Simulation summary

triclinic SnGeS2SeTe (space group P1, No. 1) was studied in rev-vdW-DF2, where its density of states within about 0.4 eV of the Fermi level equals 0.235 states/eV per atom and its energy of mixing from Ge2S2SeTe and Sn2S2SeTe in the Pm structure equals 14.14 meV/atom.

Within rMS-RPBEl, Bi at the Si position (site 3 of 3) in hexagonal Mg9Si5 (space group P63/m, No. 176) (1-in-10 replacement) is found to have a density of states within about 0.4 eV of the Fermi level of 0.221 states/eV per atom.

Pd substituting for Ta in Ta2Si (space group I4/mcm) (1 in 16) was studied in r2SCAN+D3(BJ)+SOC, where its density of states within about 0.4 eV of the Fermi level equals 0.486 states/eV per atom.

Within r2SCAN, In2SnGeGa2Te6 (space group Amm2) is found to have a density of states within about 0.4 eV of the Fermi level of 0.387 states/eV per atom and an energy of mixing from InGeGaTe3 and InSnGaTe3 in the I4mm structure of 5.403 meV/atom.

Within SG4, monoclinic Pt3Ti4ZrSi8 (space group Pm, No. 6) is found to have a density of states within about 0.4 eV of the Fermi level of 0.541 states/eV per atom.

Cd at the Ag position in tetragonal AgTa8 (space group I4/mmm, No. 139) (1-in-5 replacement) was studied in HISS, where its density of states within about 0.4 eV of the Fermi level equals 0.657 states/eV per atom.

tetragonal PtTi2Ge2 (space group P4/mbm, No. 127) was studied in GAM, where its density of states within about 0.4 eV of the Fermi level equals 0.708 states/eV per atom.

Within HSE06, Zr3VN4 (space group Pm-3m) (remark: not the ground state) is found to have a density of states within about 0.4 eV of the Fermi level of 0.158 states/eV per atom, a spin polarisation near the Fermi level of -6.42 % and a largest spin moment on one atom of 2.381 μB.

Au5SiSb (space group P4/mmm) was studied in r2SCAN, where its density of states within about 0.4 eV of the Fermi level equals 0.273 states/eV per atom.

Within optB88-vdW, Au at the Pd position (14-fold site) in tetragonal Pd5Mg2P2 (space group P4/mmm, No. 123) (1-in-20 replacement) is found to have a density of states within about 0.4 eV of the Fermi level of 0.233 states/eV per atom.

A neutral In-on-Sr antisite in SrAgIn2 (space group Cmcm) (32-atom cell) was studied in EV93, where its density of states within about 0.4 eV of the Fermi level equals 0.400 states/eV per atom.

Within r2SCAN+SOC, Ti4ZnGeC2 (space group P-6m2) is found to have a density of states within about 0.4 eV of the Fermi level of 0.462 states/eV per atom.